Calculated properties

formula & symmetry & case & functional & E_strained − E_unstrained [meV per atom] & σ (uniaxial, tension positive) [GPa] \\
\hline
Ga3Al3P4As2 & Pmm2 & under uniaxial strain of +2% in the [010] direction & DFT (PBE) & 3.085 & 2.322 \\
Co2Pd & P-3m1 & under uniaxial strain of -1.5% in the [0001] direction & PET-OMat-S (machine-learned potential) & 2.645 & -4.554 \\